formula  case  method  remark  result
TaN(100) slab (cubic polymorph), initially bare, with O surface coverage of 20.8 atoms per square nanometre  removal of one surface atom as Ta(g), 0.77 nm² cell  rev-vdW-DF2//r2SCAN+rVV10  not checked against measurements; a rebuilt layer, which a real surface needn't reach; an upper bound; r2SCAN+rVV10's magnetism here may be an artefact; the slab may be too thin; the starting surface has a lower form  removal energy (at the easiest site found, with any ligands taken from the surface) 10.95 eV
hydroxylated α-cristobalite SiO2(101) (single silanols, 4.9 OH/nm²)  band of the antisymmetric C-H stretch of CH3 bonded to Al (6 modes per cell) at the reacting site after the step O-SiMe3* + [AlMe2(OiPr)]2 → O-Al2Me3(OiPr)2* + SiMe4 (earlier: SiMe3(NMe2) binds at O-H and loses NMe2 as HNMe2), 1.6 nm² cell  PBEsol  not checked against measurements; the product may have lower forms; rough, from few k-points  infrared intensity (per cell, summed over both in-plane directions) 74 km/mol
slab model of the monoclinic Hf0.5Zr0.5O2 (-111) surface (P21/c, free-standing, 6 cation layers)  Hf and Zr in alternate planes, bare, doped with 1 Mg for Hf and 1 O vacancy per 44 Å² cell, dopants in the second cation layer  PBEsol on r2SCAN+rVV10 geometries  the same calculation in r2SCAN+rVV10 missed its lab check; includes a move of the O vacancy to the surface  segregation energy from the film's middle (negative if favorable) -0.661 eV per Mg
additional gold atom in the amorphous InGaZnO4 matrix  mean over cells' lowest sites  DD-PBE0 on r2SCAN geometries  not checked against measurements; a learned potential made the glass  transition level above valence band (+3/+1) 1.42 eV
bond cleavage in H2O* to yield OH* and H* on Mo(110) with an acetylacetonate adlayer of 2.3 ligands nm⁻²  1.75 nm² cell, acac: acetylacetonate  rev-vdW-DF2  this method missed its lab check on clean surfaces' barriers; the layer has a lower arrangement that the search missed; the barrier may be too high, as the path starts above the reactants' lowest state  activation barrier from the adsorbed reactant 0.68 eV
monoclinic (P21/c) ZrO2 with La on 6.25% and Sc on 6.25% of cation sites and compensating vacancies on 3.12% of O sites  stress-free, one quasi-random Zr28La2Sc2O62 cell  r2SCAN+rVV10  -  effective coordination number of La 7.0; mean bond length of La 2.412 Å; effective coordination number of Zr 6.5; mean bond length of Zr 2.139 Å; effective coordination number of Sc 5.7; mean bond length of Sc 2.114 Å
Si(110), with one H on each top Si atom  one impact of a neutral 25 eV Ar atom, incident along the normal, aimed at a point 0.1 Å from the highest Si atom, on a line that passes 0.91 Å from H 1.2 Å above the top and 0.10 Å from Si at the top, slab at 0 K, depths below the host's highest atom, negative above it  r2SCAN molecular dynamics  one trajectory, not a mean  kinetic energy of the slab (at 1.2 fs) 0.00 eV; kinetic energy of the slab (at 7.1 fs) 0.01 eV; kinetic energy of the slab (at 13.1 fs) 0.17 eV; kinetic energy of the slab (at 19.7 fs) 1.27 eV; kinetic energy of the slab (at 26.9 fs) 2.80 eV; kinetic energy of the slab (at 28.4 fs) 4.56 eV
heavily zinc-doped AlP (F-43m, 1.5×10²¹ dopant atoms/cm³ on 6.25% of the aluminum sites)  periodic array of neutral dopants, at the undoped r2SCAN lattice, no spin-orbit coupling  LAK on r2SCAN geometries  not checked against measurements; the mass is rough, as the band is strongly mixed  band velocity relative to the undoped band's (corrected for the array's band folding, at the Fermi surface) 0.99